At the HISS level, Cu3Al (I4/mmm, no. 139) shows a density of states N(E) averaged over approximately EF ± 0.2 eV of 0.228 states/eV per atom and an average vF of 12.38 10⁵ m/s.
According to DFT (r2SCAN), HfTiGe4 (Amm2) (+2.4% biaxial strain in the (001) plane) has a density of states N(E) averaged over approximately EF ± 0.2 eV of 0.319 states/eV per atom, an E(ε) − E(0) of 14.39 meV/atom and an average in-plane stress (σxx + σyy)/2 (tensile > 0) of 5.399 GPa.
According to hybrid DFT (HSE06), TiGe (Immm, no. 71) has a density of states N(E) averaged over approximately EF ± 0.2 eV of 0.560 states/eV per atom.
According to vdW-DF3-opt2, BaLaPd2P2 (P-3m1, no. 164) has a density of states N(E) averaged over approximately EF ± 0.2 eV of 0.267 states/eV per atom.
At the rVV10 level, HfPt2Te6 (R-3) shows a density of states N(E) averaged over approximately EF ± 0.2 eV of 0.383 states/eV per atom, a polycrystalline shear modulus in the Voigt-Reuss-Hill approximation of 14.10 GPa, an E_VRH of 37.17 GPa, a C11 of 81.00 GPa, a C12 of 32.37 GPa and a C13 of 25.61 GPa.
At the SOGGA level, Li2BaSbP (I4mm, no. 107) (in the unit cell of Li2BaAsP) shows a density of states N(E) averaged over approximately EF ± 0.2 eV of 0.127 states/eV per atom.
According to hybrid DFT (HSE06), Zr2AlC MAX phase (P63/mmc) has a density of states N(E) averaged over approximately EF ± 0.2 eV of 0.246 states/eV per atom.
At the DFT (PBEsol) level, MgPt2Zn (P4/mmm) shows a density of states N(E) averaged over approximately EF ± 0.2 eV of 0.241 states/eV per atom, a polycrystalline shear modulus in the Voigt-Reuss-Hill approximation of 71.29 GPa, an E_VRH of 187.4 GPa, a C11 of 247.8 GPa, a C12 of 132.5 GPa and a C13 of 139.2 GPa.
At the hybrid DFT (HSE06) level, TiRhCuAl (F-43m, no. 216) shows a density of states N(E) averaged over approximately EF ± 0.2 eV of 0.604 states/eV per atom, an average vF of 3.913 10⁵ m/s, a polycrystalline shear modulus in the Voigt-Reuss-Hill approximation of 59.91 GPa, an E_VRH of 161.4 GPa, a C11 of 216.9 GPa and a C12 of 155.7 GPa.
According to DFT (r2SCAN), Mg2Pd3Sb (P-3m1) has a density of states N(E) averaged over approximately EF ± 0.2 eV of 0.348 states/eV per atom, an unscreened plasma energy averaged over polarisation directions of 5.899 eV, a basal-plane Drude plasma energy ħω_p of 5.912 eV, a ħω_p,c of 5.872 eV, a ⟨ρλ⟩ (orientational average) of 11.94 10⁻¹⁶ Ω m² and a ρλ figure of merit for basal-plane transport of 11.45 10⁻¹⁶ Ω m².
According to PBEsol+SOC, ScTiMn4 (F-43m, no. 216) (remark: doubtful) has a density of states N(E) averaged over approximately EF ± 0.2 eV of 1.379 states/eV per atom, a largest on-site spin moment of 1.327 μ_B and a largest magnitude of the atomic orbital moment μL of 0.012 μ_B.
According to DFT (PBEsol), ScZrN (P-6m2, no. 187) has a density of states N(E) averaged over approximately EF ± 0.2 eV of 0.364 states/eV per atom, a polycrystalline shear modulus in the Voigt-Reuss-Hill approximation of 68.63 GPa, an E_VRH of 174.5 GPa, a C11 of 293.6 GPa, a C12 of 82.34 GPa and a C13 of 45.31 GPa.
At the MS2 level, Li5Se (P-62m, no. 189) shows a density of states N(E) averaged over approximately EF ± 0.2 eV of 0.354 states/eV per atom.
According to LDA (VWN), TaVGe (P4/nmm, no. 129) has a density of states N(E) averaged over approximately EF ± 0.2 eV of 0.602 states/eV per atom.
At the DFT (PBEsol) level, BaPt2As (I-42d, no. 122) (-1% strain applied along the [110] axis) (remark: doubtful) shows a density of states N(E) averaged over approximately EF ± 0.2 eV of 0.324 states/eV per atom.
At the MS-PBEl level, B19 MoPt ((010)-plane biaxial strain: -0.8%) shows a density of states N(E) averaged over approximately EF ± 0.2 eV of 0.673 states/eV per atom, an average vF of 3.850 10⁵ m/s, an E(ε) − E(0) of 4.310 meV/atom and an average in-plane stress (σxx + σyy)/2 (tensile > 0) of -5.439 GPa.
According to DFT (PBEsol), RuAgCu2 (Pmm2, no. 25) has a density of states N(E) averaged over approximately EF ± 0.2 eV of 0.571 states/eV per atom, an average vF of 4.100 10⁵ m/s, a polycrystalline shear modulus in the Voigt-Reuss-Hill approximation of 53.73 GPa, an E_VRH of 146.9 GPa, an unscreened plasma energy averaged over polarisation directions of 5.184 eV and a ⟨ρλ⟩ (orientational average) of 10.24 10⁻¹⁶ Ω m².
At the HSE12s level, La2Rh2Ag (P2/m) (+2.4% biaxial strain in the (001) plane, other dimensions held) shows a density of states N(E) averaged over approximately EF ± 0.2 eV of 0.470 states/eV per atom.
At the hybrid DFT (HSE06) level, GdYIr3Ga (R3m, no. 160) (P = 4 GPa) shows a density of states N(E) averaged over approximately EF ± 0.2 eV of 0.348 states/eV per atom, a near-EF spin polarization of 7.59 % and a largest on-site spin moment of 7.097 μ_B.
At the r²SCAN+rVV10+SOC level, TaPd2 (Immm, no. 71) shows a density of states N(E) averaged over approximately EF ± 0.2 eV of 0.553 states/eV per atom and an average vF of 5.265 10⁵ m/s.
At the DFT (r2SCAN) level, MgLa2 (P4/mmm, no. 123) shows a density of states N(E) averaged over approximately EF ± 0.2 eV of 1.193 states/eV per atom, an unscreened plasma energy averaged over polarisation directions of 3.056 eV, a basal-plane Drude plasma energy ħω_p of 3.292 eV, a ħω_p,c of 2.519 eV, a ⟨ρλ⟩ (orientational average) of 17.90 10⁻¹⁶ Ω m² and a ρλ figure of merit for basal-plane transport of 15.45 10⁻¹⁶ Ω m².
According to DFT (r2SCAN), FeCr2S4 (C2/m, no. 12) (P = 3 GPa) has a density of states N(E) averaged over approximately EF ± 0.2 eV of 0.564 states/eV per atom.
According to hybrid DFT (HSE06), MoSi2-type Au2Al (I4/mmm, no. 139) ((001)-plane biaxial strain: -0.5%) has a density of states N(E) averaged over approximately EF ± 0.2 eV of 0.206 states/eV per atom, an average vF of 13.11 10⁵ m/s, an E(ε) − E(0) of 0.455 meV/atom and an average in-plane stress (σxx + σyy)/2 (tensile > 0) of -0.887 GPa.
According to DFT-LDA, Rh2PtCu2Al3 (Cmm2, no. 35) has a density of states N(E) averaged over approximately EF ± 0.2 eV of 0.357 states/eV per atom.
According to PBEsol+SOC, Ba2VO4 (I4/mmm) (+3% biaxial strain in the (100) plane, other dimensions held) has a density of states N(E) averaged over approximately EF ± 0.2 eV of 0.583 states/eV per atom, a largest on-site spin moment of 0.767 μ_B and a largest magnitude of the atomic orbital moment μL of 0.047 μ_B.
At the DFT (PBEsol) level, SrCd2Si2 (I4/mmm) shows a density of states N(E) averaged over approximately EF ± 0.2 eV of 0.290 states/eV per atom, an unscreened plasma energy averaged over polarisation directions of 3.858 eV, a basal-plane Drude plasma energy ħω_p of 4.082 eV, a ħω_p,c of 3.365 eV, a ⟨ρλ⟩ (orientational average) of 26.11 10⁻¹⁶ Ω m² and a ρλ figure of merit for basal-plane transport of 24.82 10⁻¹⁶ Ω m².
At the mBEEF level, GeTe (Cmcm, no. 63) shows a density of states N(E) averaged over approximately EF ± 0.2 eV of 0.156 states/eV per atom and an average vF of 6.150 10⁵ m/s.
At the TM level, La4O (Pm-3m, no. 221) shows a density of states N(E) averaged over approximately EF ± 0.2 eV of 1.101 states/eV per atom.
According to DFT (PBEsol), CoIrF6 (R-3) (at 3 GPa) has a density of states N(E) averaged over approximately EF ± 0.2 eV of 0.758 states/eV per atom, a near-EF spin polarization of -70.29 % and a largest on-site spin moment of 2.744 μ_B.
At the rVV10 level, ZrTiVS6 (P3m1, no. 156) (in the unit cell of ZrTiSnS6) shows a density of states N(E) averaged over approximately EF ± 0.2 eV of 0.387 states/eV per atom, a near-EF spin polarization of 82.54 % and a largest on-site spin moment of 1.209 μ_B.
According to DFT (r2SCAN), InAuNiSn (P3m1, no. 156) ((11-20)-plane biaxial strain: +1.5%) has a density of states N(E) averaged over approximately EF ± 0.2 eV of 0.509 states/eV per atom, an average vF of 7.550 10⁵ m/s, an unscreened plasma energy averaged over polarisation directions of 6.919 eV, a ⟨ρλ⟩ (orientational average) of 9.192 10⁻¹⁶ Ω m² and an average in-plane stress (σxx + σyy)/2 (tensile > 0) of 1.784 GPa.
According to hybrid DFT (HSE06), V3TaN (Pm-3m, no. 221) has a density of states N(E) averaged over approximately EF ± 0.2 eV of 0.681 states/eV per atom.